tetragonal Be4Te5Zn (space group I-4m2), temperature: 300; r2SCAN; lattice contribution to the c-axis thermal conductivity at 300 K from Boltzmann transport theory at the r2SCAN level: 14.13 W/m·K; lattice thermal conductivity enhancement on isotopic purification at 300 K (r2SCAN): 20.4 %
monoclinic Lu2O7Ti2 (space group C2/m), temperature: 300; r2SCAN; lattice contribution to the c-axis thermal conductivity at 300 K from Boltzmann transport theory at the r2SCAN level: 5.79 W/m·K
tetragonal AlInSb2 (space group I-42d), temperature: 300, grain: 30; r2SCAN+rVV10; lattice contribution to the c-axis thermal conductivity at 300 K from Boltzmann transport theory at the r2SCAN level: 13.52 W/m·K
orthorhombic BLiO2 (space group Pna2_1), temperature: 300; r2SCAN; lattice contribution to the c-axis thermal conductivity at 300 K from Boltzmann transport theory at the r2SCAN level: 38.18 W/m·K